| crystal | space group | method | average volume per atom [A^3/atom] |
|---|---|---|---|
| Rh₂KAs₂ | I4/mmm, No. 139 | r²SCAN | 21 |
| Pd₂CaBr₆ | P-31c, No. 163 | r²SCAN | 26 |